Computed values

compound; space group; system; theory; remark; electron affinity (EA) [eV]
cubic K2SiF6; Fm-3m; (331) surface, ending in 2 F over KF, from the bulk band edges; r2SCAN meta-GGA; -; 0.3
Cd₂GeSiP₄(001) surface; I4̄, No. 82; terminated by a half layer of CdGe, with 2 P beneath, from the bulk band edges; HSE06 hybrid DFT; -; 2.9
n = 2 Ruddlesden–Popper Hf₂Ba₃S₇(101) surface; -; terminated by a half layer of S, with HfS, S and Ba beneath, from the bulk band edges; r2SCAN+rVV10; -; 4.3
CsNaMoO4·2H2O; P212121; (001) surface, ending in Na over O, from the bulk band edges; r2SCAN meta-GGA; -; 1.4
C40 chromium disilicide(101̄0) surface; P6₂22, No. 180; terminated by a half layer of Si, with Cr beneath, from the bulk band edges; HSE06 hybrid DFT; -; 3.2
ScRhZn4; F-43m; (100) surface, ending in Rh over 2 Zn, from the bulk band edges; HSE06 hybrid DFT; -; 3.6
C12H12Dy2N2O16; P-1; (10-1) surface, ending in H (out of HO) over H (out of DyH), half a plane of O, H, O, half a plane of O, Dy (out of DyH), 2 C, O (out of HO) and H, from the bulk band edges; HSE06 hybrid DFT; 4f levels left out; 3.0
Ga₄HgSb₄Te(0001) surface; R3m, No. 160; terminated by a half layer of Hg, with Te beneath, from the bulk band edges; r2SCAN+rVV10; -; 4.4